| formula | system | method | remark | result |
|---|---|---|---|---|
| bond-breaking step that turns adsorbed Al(CH2CHCH2)I into adsorbed Al(CH2CHCH2) plus iodine adatom on Al/Ni-terminated NiAl(110) | - | harmonic transition-state theory on rev-vdW-DF2 | this method missed its lab check on barriers; only an estimate, as no saddle converged | log₁₀ of the forward rate constant kf (s⁻¹) at 200 °C 11.7; log₁₀ of the forward rate constant kf (s⁻¹) at 300 °C 11.9; log₁₀ of the forward rate constant kf (s⁻¹) at 400 °C 12.1; log10 of the reverse rate coefficient in s⁻¹ per surface site at 300 °C, for unit coverages of the reacting species 11.3 |
| the reaction Ru(PhEt)(chd)* → Ru(cyclo[C(CHCH3)CHCHCHCHCH])(chd)* + H* on Ru(0001) | PhEt: ethylbenzene, chd: 1,3-cyclohexadiene | harmonic transition-state theory on optB88-vdW//rev-vdW-DF2 | the same calculation in rev-vdW-DF2 missed its lab check on barriers | log₁₀ of the forward rate constant kf (s⁻¹) at 200 °C 10.5; log₁₀ of the forward rate constant kf (s⁻¹) at 300 °C 11.0; log₁₀ of the forward rate constant kf (s⁻¹) at 400 °C 11.3; log10 of the reverse rate coefficient in s⁻¹ per surface site at 300 °C, for unit coverages of the reacting species -11.6; log10 of the reaction probability per gas-surface collision at 300 °C 0.0 |
| dissociation of SiH2N(C(CH3)(NCH3))(CH3)* into Me-amd* and SiH2* on Ir(111) | Me-amd: N,N'-dimethylacetamidinate | harmonic transition-state theory on rev-vdW-DF2 | this method missed its lab check on barriers | log₁₀ of the forward rate constant kf (s⁻¹) at 200 °C 3.7; log₁₀ of the forward rate constant kf (s⁻¹) at 300 °C 5.4; log₁₀ of the forward rate constant kf (s⁻¹) at 400 °C 6.6; log10 of the reverse rate coefficient in s⁻¹ per surface site at 300 °C, for unit coverages of the reacting species 1.7 |
| bond scission of adsorbed SiH3SiH2 that gives SiH3* and SiH2* on Si-terminated C54-type TiSi2(111) | - | harmonic transition-state theory on r2SCAN+rVV10//rev-vdW-DF2 | the same calculation in rev-vdW-DF2 missed its lab check on barriers | log₁₀ of the forward rate constant kf (s⁻¹) at 200 °C 10.1; log₁₀ of the forward rate constant kf (s⁻¹) at 300 °C 10.5; log₁₀ of the forward rate constant kf (s⁻¹) at 400 °C 10.8; log10 of the reverse rate coefficient in s⁻¹ per surface site at 300 °C, for unit coverages of the reacting species 8.9 |
| *SiI2N(C(CH3)(NCH3))(CH3) dissociation to *Me-amd + *SiI2 on the Si termination of IrSi(011) (unit cell with b < a < c) | Me-amd: N,N'-dimethylacetamidinate | harmonic transition-state theory on r2SCAN+rVV10//rev-vdW-DF2 | the same calculation in rev-vdW-DF2 missed its lab check on barriers | log₁₀ of the forward rate constant kf (s⁻¹) at 200 °C 5.0; log₁₀ of the forward rate constant kf (s⁻¹) at 300 °C 6.2; log₁₀ of the forward rate constant kf (s⁻¹) at 400 °C 7.0; log10 of the reverse rate coefficient in s⁻¹ per surface site at 300 °C, for unit coverages of the reacting species 2.2 |
| adsorbed TiH(CH3)Cl2 + adsorbed H → adsorbed Ti(CH3)Cl2 + adsorbed H2 on Al-terminated Al3Ti(110) | - | harmonic transition-state theory on r2SCAN+rVV10//rev-vdW-DF2 | the same calculation in rev-vdW-DF2 missed its lab check on barriers; the saddle is only one stage's, and another may be higher; DFT didn't follow the whole path | log₁₀(k1/s⁻¹), forward step, per site with θ = 1 for each adsorbed reactant, T = 200 °C 3.3; log₁₀(k1/s⁻¹), forward step, per site with θ = 1 for each adsorbed reactant, T = 300 °C 5.0; log₁₀(k1/s⁻¹), forward step, per site with θ = 1 for each adsorbed reactant, T = 400 °C 6.3 |
| reaction MoCpN(CO)* → MoCp(CO)* + N* on Mo(110) | - | harmonic transition-state theory on r2SCAN+rVV10//rev-vdW-DF2 | the same calculation in rev-vdW-DF2 missed its lab check on barriers | log₁₀ of the forward rate constant kf (s⁻¹) at 200 °C 4.4; log₁₀ of the forward rate constant kf (s⁻¹) at 300 °C 5.9; log₁₀ of the forward rate constant kf (s⁻¹) at 400 °C 7.0 |
| the reaction SiH2Br* → SiH2* + Br* on Si-terminated tetragonal MoSi2(112) | - | harmonic transition-state theory on RPBE//rev-vdW-DF2 | - | log₁₀ of the forward rate constant kf (s⁻¹) at 200 °C 6.7; log₁₀ of the forward rate constant kf (s⁻¹) at 300 °C 7.7; log₁₀ of the forward rate constant kf (s⁻¹) at 400 °C 8.4; log10 of the reverse rate coefficient in s⁻¹ per surface site at 300 °C, for unit coverages of the reacting species 4.4 |